Computed values

* tetragonal Rb3K3Au2O2 (P-4m2, No. 115), neutral potassium on the rubidium site (site 1 of 2), 30-atom host supercell, chemical potentials taken from the elemental phases: PBE+D3 (remark: doubtful: it includes the strain energy of another functional's geometry) energy of formation -0.08 eV
* trigonal MgZnSSe (P3m1, No. 156), (11-20) surface plane, film 4.1 angstroms in thickness: PBE surface formation energy 0.35 J m-2
* orthorhombic CsBa2AsBr2 (Amm2, No. 38): PBE atomic volume 42.1 Å^3/atom
* monoclinic Mo2SeS3 (Cm, No. 8), ultrathin sheet, 1-layer-thick film: PBE+D3(BJ) mean distance to the closest neighbouring atom 2.421 Å, vertical height h between the lowest and highest atoms 3.469 Å, cell parameter a 6.363 Å, lattice constant b 11.02 Å